ScPbLiO₄ (Imma) by DFT (r2SCAN) → ⟨V_Bader⟩(Li) 3.7 Å³, ⟨V_Bader⟩(Pb) 13.9 Å³, ⟨V_Bader⟩(Sc) 8.4 Å³, ⟨V_Bader⟩(O) 16.4 Å³
MgSc (Pmmn) by DFT (r2SCAN) → D(EF) 0.99 per eV per atom
USrLi₂Cl₈ (Cmmm) by r²SCAN+U → electron density-of-states effective mass 9.5 m_e, conduction-band effective DOS at room temperature 7.3e+20 per cm³, energy offset of the next same-spin conduction band 0.05 eV, E_CBM(opposite spin) − E_CBM 0.87 eV, hole DOS effective mass 20 m_e, Nv at room temperature 2.2e+21 per cm³
ZnAg₂CaF₈ (P-1) by DFT (r2SCAN) → hull distance 57 meV per atom, E_coh 3.68 eV atom⁻¹, density ρ 4.59 g/cm^3
Ba3Ge5 (Cmcm) by DFT (r2SCAN) → CIELAB lightness 69, a* value -4, b* coordinate in CIELAB colour space -1, C* (CIELAB color) 4
GaCo₂ (Pnma) by DFT (r2SCAN) → Co 3d partial density of states at the Fermi level per eV per Co atom 0.38, Ga 4s partial density of states at the Fermi level per eV per Ga atom 0.036, Ga 4p partial density of states at the Fermi level per eV per Ga atom 0.21
Y₄LaSe₅ (C2/m) by DFT (r2SCAN) → interband ε2 at 3 eV 1.4, interband ε2 at 5 eV 6.3
K2TaPN4 (I-4) by r²SCAN shifted to the HSE06 gap → no(589 nm) 2.19, index of refraction along c at a wavelength of 589 nm 2.17